At the PBEsol level, a sheet of GeSSe (under -1% of biaxial strain in its plane) (remark: doubtful) shows a work function φ of 5.8 eV. According to r2SCAN, a neutral F vacancy in a sheet of SrBiTe2F (20-atom cell) (remark: doubtful) has a work function φ of 3.9 eV. At the PBEsol+SOC level, a freestanding sheet of TaMoSe4 shows a work function φ of 5.4 eV. At the LDA level, a freestanding sheet of AuScSSe (P3m1) (N = 2 layers) (remark: doubtful) shows a work function φ of 5.4 eV.